First-principles data

According to HSE06, the (100) surface of Ru3RhAl4 (space group I4/mmm) (8.4 Å film) has an average DOS within approximately ±0.2 eV of the Fermi level of 0.333 states/eV per atom.
At the HSE12s level, a (100)-oriented slab of AgIn (about 13 Å thick (on the ordered crystal's own axes)) shows an average DOS within approximately ±0.2 eV of the Fermi level of 0.292 states/eV per atom.
According to BLYP, the (10-10) rhombohedral Ag₂BaIn₄Pd surface (space group R-3m, rhombohedral) (5.4 Å film) has an average DOS within approximately ±0.2 eV of the Fermi level of 0.467 states/eV per atom.
At the WC level, the (100) surface of Ni3Al (space group Pmmn) (6.1 Å film) shows an average DOS within approximately ±0.2 eV of the Fermi level of 1.502 states/eV per atom.